We ran r2SCAN meta-GGA on Rh2AuZn3 (P4/mmm) and found that its bare Drude plasma energy is 5.34 eV, its smallest principal value of unscreened ħω_p is 4.78 eV, its negative of the ratio of the real to the imaginary part of the permittivity at 633 nm is 0.35, its opaque-surface solar absorptance α_sol is 37 %, its visible light transmission (VLT) through a 10 nm film is 26 % and its width of the hyperbolic region is 0.00 eV.
When SrLaRh5As2 (P4/mmm) is calculated with r2SCAN meta-GGA, the modulus of rigidity (G) is 53.6 GPa, the elastic modulus (E) is 136 GPa, the Poisson's ratio σ is 0.26, the mass per unit volume is 8.89 g/cm3, the incompressibility K is 95.7 GPa and the Ranganathan–Ostoja-Starzewski anisotropy index is 0.29.
We ran r2SCAN+U on BaLuCuFeO5 (P4mm) and found that its average Bader volume per Ba atom is 22.2 Å3, its average Bader volume per Lu atom is 11.5 Å3, its average Bader volume per Cu atom is 9.7 Å3, its average Bader volume per Fe atom is 8.4 Å3 and its average Bader volume per O atom is 12.5 Å3.
We ran r2SCAN meta-GGA on Mg3Pd2Pt2 (C2/m) and found that its resistivity × MFP, worst axis is 12.4 ×10⁻¹⁶ Ω m².